Simulation summary

Formula & Case & Theory & Remark & Result \\
\hline
reaction MoO2(acac)2* → MoO2(acac)* + acac* on Mo(110) precovered with 3.4 C2H5 per nm² & 1.75 nm² cell, acac: acetylacetonate & harmonic transition-state theory on optB88-vdW//rev-vdW-DF2 & the same calculation in rev-vdW-DF2 missed its lab check on clean surfaces' barriers; the barrier may be far too high, as the path may not begin at the reactant's lowest pose; the barrier may be far too high, as the top wasn't joined to the reactant; no saddle, as the path falls straight to the products; may be too fast, as any rise to the separated fragments isn't counted & lg(k_fwd/s⁻¹) at 200 °C 7.1; lg(k_fwd/s⁻¹) at 300 °C 8.1; lg(k_fwd/s⁻¹) at 400 °C 8.8; decadic logarithm of the reactive sticking coefficient at 300 °C in the absence of blocking by the layer 0.0 \\
H2O* → OH* + H* on EtCp-precovered Rh(111) (1.9 EtCp/nm²) & simulation cell of 1.57 nm² in the surface plane & harmonic transition-state theory on optB88-vdW//rev-vdW-DF2 & the same calculation in rev-vdW-DF2 missed its lab check on clean surfaces' barriers & lg(k_fwd/s⁻¹) at 200 °C 4.8; lg(k_fwd/s⁻¹) at 300 °C 5.9; lg(k_fwd/s⁻¹) at 400 °C 6.7; log10 of the reverse rate constant in s⁻¹ at 300 °C, per site at unit coverages 6.7; decadic logarithm of the reactive sticking coefficient at 300 °C in the absence of blocking by the layer -4.3 \\
I transfer from adsorbed SiClI2 to the Ni/Si-terminated NiSi(010) surface (unit cell with b < a < c) to give SiClI* and I* & - & harmonic transition-state theory on r2SCAN+rVV10//rev-vdW-DF2 & the same calculation in rev-vdW-DF2 missed its lab check on barriers; the barrier may be too low, as DFT didn't follow the whole path & lg(k_fwd/s⁻¹) at 200 °C 10.4; lg(k_fwd/s⁻¹) at 300 °C 10.8; lg(k_fwd/s⁻¹) at 400 °C 11.0; log10 of the reverse rate constant in s⁻¹ at 300 °C, per site at unit coverages 1.3 \\
reaction Ru(cod)(CO)3* → Ru(cyclo[CCH2CH2CHCHCH2CH2CH])(CO)3* + H* on Ru(0001) precovered with 1.3 cod per nm² & 1.59 nm² cell, cod: 1,5-cyclooctadiene & harmonic transition-state theory on rev-vdW-DF2 & this method missed its lab check on clean surfaces' barriers; an adsorbed state may be short-lived; only an estimate, as no saddle converged; may be too fast, as any rise to the separated fragments isn't counted & lg(k_fwd/s⁻¹) at 200 °C 7.8; lg(k_fwd/s⁻¹) at 300 °C 8.7; lg(k_fwd/s⁻¹) at 400 °C 9.3 \\
dissociation of adsorbed SiH2I2 into SiH2I* and I* on Si-terminated MoSi2(112) (tetragonal phase) bearing 4.0 PF3 per nm² & simulation cell of 1.24 nm² in the surface plane & harmonic transition-state theory on rev-vdW-DF2 & this method missed its lab check on clean surfaces' barriers; the surface itself rearranges; the layer rearranges into a lower form than its reference; an adsorbed state may be short-lived; the layer has a lower arrangement that the search missed; counts from the reactant's rearranged layer; the top may be too high, as its layer is in a higher form than the reactant's; the search may have missed a lower arrangement of the layer; only an estimate, as no saddle converged & lg(k_fwd/s⁻¹) at 200 °C 7.4; lg(k_fwd/s⁻¹) at 300 °C 8.1; lg(k_fwd/s⁻¹) at 400 °C 8.6 \\
elementary step CH3C* + O* → CH2C* + OH* on Ir(100) & - & harmonic transition-state theory on rev-vdW-DF2 & this method missed its lab check on barriers & base-10 logarithm of the per-site forward rate constant in s⁻¹ at 200 °C and unit coverages 3.1; base-10 logarithm of the per-site forward rate constant in s⁻¹ at 300 °C and unit coverages 4.6; base-10 logarithm of the per-site forward rate constant in s⁻¹ at 400 °C and unit coverages 5.7; log10 of the reverse rate constant in s⁻¹ at 300 °C, per site at unit coverages 6.1 \\
the reaction Hf(NH3)Cp2Cl* → Hf(NH2)Cp2Cl* + H* on Hf/N-terminated HfN(100) & - & harmonic transition-state theory on r2SCAN+rVV10//rev-vdW-DF2 & the same calculation in rev-vdW-DF2 missed its lab check on barriers & lg(k_fwd/s⁻¹) at 200 °C 4.8; lg(k_fwd/s⁻¹) at 300 °C 6.3; lg(k_fwd/s⁻¹) at 400 °C 7.3; log10 of the reverse rate constant in s⁻¹ at 300 °C, per site at unit coverages -19.0 \\
reaction Al(Me-amd)(C2H5)2* → Al(Me-amd)(C2H5)* + C2H5* on Al/Cu-terminated η2-CuAl(001) (axes b < c < a) & Me-amd: N,N'-dimethylacetamidinate & harmonic transition-state theory on RPBE//rev-vdW-DF2 & no saddle was found on the path & lg(k_fwd/s⁻¹) at 200 °C 11.5; lg(k_fwd/s⁻¹) at 300 °C 12.1; lg(k_fwd/s⁻¹) at 400 °C 12.5; log10 of the reverse rate constant in s⁻¹ at 300 °C, per site at unit coverages 2.2; log10 of the reaction probability per incident gas molecule at 300 °C -10.9 \\